DFT results

formula & system & method & remark & work function [eV] \\
\hline
Mo3SnSe8 & sheet & vdW-DF-C09 & doubtful & 5.33 \\
titanium tribromide & two-dimensional (2D) nanosheet, uniaxial Δa/a_0 = -0.75%, with a the shortest lattice vector & DFT (PBE) & - & 4.84 \\
CrTe2 & sheet & PW91 & not the ground state & 5.18 \\
nickel oxide & two-dimensional (2D) nanosheet & LDA+U & - & 5.52 \\
AgGaSSe & two-dimensional (2D) nanosheet, constrained to the InGaSSe lattice & r2SCAN meta-GGA & doubtful & 5.00 \\
CuO & sheet, on the lattice of SnO & DFT (PBE) & - & 5.10 \\
ZrSeTe & two-dimensional (2D) nanosheet & DFT-LDA & - & 5.16 \\
VWS2Se2 & two-dimensional (2D) nanosheet, +1% in-plane uniaxial strain perpendicular to the shortest lattice vector & DFT (PBEsol) & doubtful & 5.77 \\
WHfTe4 & two-dimensional (2D) nanosheet & DFT (PBE) & - & 5.03 \\
GaSbSe3 & two-dimensional (2D) nanosheet & DFT-LDA & - & 4.32 \\
NbSSe & two-dimensional (2D) nanosheet & DFT (PBE) & doubtful & 4.87 \\
Re2Se2STe & two-dimensional (2D) nanosheet & DFT (PBEsol) & doubtful & 3.99 \\
Sn4Se3S3Te2 & sheet & DFT (PBE) & doubtful & 5.38 \\
GeSb2Se4 & two-dimensional (2D) nanosheet & DFT (PBE) & doubtful & 4.84 \\
Nb2S3Se & two-dimensional (2D) nanosheet, constrained to the Mo2S3Se lattice & DFT (PBEsol) & doubtful & 5.85 \\
WReS2Se2 & two-dimensional (2D) nanosheet & LDA+SOC & doubtful & 4.50 \\
ZrSnSe2Te2 & two-dimensional (2D) nanosheet & DFT (PBEsol) & doubtful & 5.37 \\
WMo2ReTe8 & two-dimensional (2D) nanosheet & DFT (PBEsol) & - & 3.22 \\
Zr2S2SeTe & two-dimensional (2D) nanosheet, constrained to the Mo2S2SeTe lattice & HSE06 hybrid DFT & doubtful: this k-mesh is coarse for a metal & 4.77 \\
Nb3SnSe2S6 & two-dimensional (2D) nanosheet, biaxial strain ε_∥ = +1.5% & DFT (PBEsol) & - & 5.39 \\
tantalum diselenide & two-dimensional (2D) nanosheet & DFT (PBE) & - & 4.64 \\
Nb5S8 & two-dimensional (2D) nanosheet & RPBE & - & 5.86 \\
TiVS4 & two-dimensional (2D) nanosheet & DFT (PBE) & - & 5.56 \\
tantalum disulfide & two-dimensional (2D) nanosheet & DFT (PBEsol) & - & 5.97 \\
V2MoReS8 & two-dimensional (2D) nanosheet, +3% in-plane uniaxial strain perpendicular to the shortest lattice vector & DFT (PBEsol) & - & 5.87 \\
NiSnO2Cl2 & two-dimensional (2D) nanosheet, uniaxial Δa/a_0 = +1.5%, with a the shortest lattice vector & revPBE & doubtful & 4.99 \\
WZrS4 & sheet, on the lattice of WMoS4 & MS2 & - & 6.03 \\
iron(II) iodide & two-dimensional (2D) nanosheet, biaxial strain ε_∥ = +2% & r2SCAN meta-GGA & not the ground state & 5.20 \\
LaBr2 & sheet, +1% biaxial strain in its plane & r²SCAN+D3(BJ) & - & 4.00 \\
ZrSnS2Se2 & two-dimensional (2D) nanosheet & BLYP & - & 5.77 \\
Mn2SbPSe6 & two-dimensional (2D) nanosheet & revPBE & doubtful & 4.81 \\
Mo2Se2TeS & two-dimensional (2D) nanosheet, biaxial strain ε_∥ = +1.5% & DFT (PBE) & - & 5.05 \\